WTlAsO6 in Ima2, #46 was studied in r²SCAN, where its electrons per atom (filled shells, Tl 6s) equals 1.9, its band centre from the valence band top (filled shells, Tl 6s) equals -2.19 eV, its electrons per atom (filled shells, Tl 6p) equals 0.4, its band centre from the valence band top (filled shells, Tl 6p) equals -2.68 eV, its electrons per atom (filled shells, W 5d) equals 3.1 and its band centre from the valence band top (filled shells, W 5d) equals -4.48 eV.
Within r²SCAN, CoMo2TiP4 in P-3m1, #164 is found to have a resistivity times mean free path along worst axis of 14.2 ×10⁻¹⁶ Ω m².
BaMgIn2Ge in Imm2 was studied in r²SCAN, where its permittivity at 633 nm (ε1) equals 4.7 and its permittivity at 633 nm (ε2) equals 21.
PbCs2GeCl6 in Fm-3m, #225 was studied in r2SCAN shifted to the HSE06 gap+SOC, where its direct absorption at 589 nm equals 4.1 per μm and its efficiency of an ideal solar cell 0.5 μm thick by direct absorption equals 28.1 %.